| crystal | symmetry | system | functional | remark | result |
|---|---|---|---|---|---|
| Ti2Hf2S4TeSe3 | - | two-dimensional crystal | r²SCAN | doubtful | EA 5.41 eV |
| Ge6Sn2Se7Te | Pm | - | HSE06 | doubtful: the gap is so narrow that the bands may be crossed or inverted | theoretical VBM–CBM gap 0.14 eV |